First-principles data

HSEsol run on silver indium gallium sulfide (Ag2InGaS4) (P-3m1, #164) finished: calculated smallest direct gap = 1.875 eV
hybrid DFT (HSE06) run on Cs4Au2PAs (Amm2, #38) finished: calculated smallest direct gap = 1.519 eV, shear modulus (Hill average) = 5.09 GPa, Young's modulus (Hill average) = 13.86 GPa, Poisson's ratio (Hill average) = 0.361, longitudinal speed of sound in a polycrystal = 2.001 km/s, transverse speed of sound in a polycrystal = 0.934 km/s
DFT-PBEsol run on magnesium niobium oxide (Mg3Nb2O8) (C2/m, #12), -3% axial strain along [100] at fixed cross-section finished: calculated smallest direct gap = 4.452 eV
HSE12 run on K3BSb2 (C2/c) finished: calculated smallest direct gap = 2.086 eV
DD-r²SCANH run on lanthanum bismuth oxide (LaBiO3) (P-3m1, #164) finished: calculated smallest direct gap = 3.989 eV
hybrid DFT (HSE06) run on MgCd2Sn2S5 (R-3m), on the lattice of MgCd2Sn2Se5 finished: calculated smallest direct gap = 1.167 eV
r²SCAN+D4 run on C3H5NO2 (P-1) finished: calculated smallest direct gap = 6.056 eV
DFT-PBEsol run on Ge2N2O (Imm2, #44), +1% biaxial strain parallel to (100) finished: calculated smallest direct gap = 2.921 eV
r²SCAN+D3(BJ) run on C16H11ClO (P1), +1% biaxial strain in the (001) plane finished: calculated smallest direct gap = 2.392 eV
HSE06@PBE run on SnClI (Pnma), +1% uniaxial strain along [010], other dimensions held finished: calculated smallest direct gap = 3.117 eV
HSEsol run on ordered GaI0.5Br0.5 (C2/m, #12) finished: calculated smallest direct gap = 1.076 eV
HSE06+D3(BJ) run on C8H18N2O4 (C2/m, #12), external pressure of 6 GPa finished: calculated smallest direct gap = 6.454 eV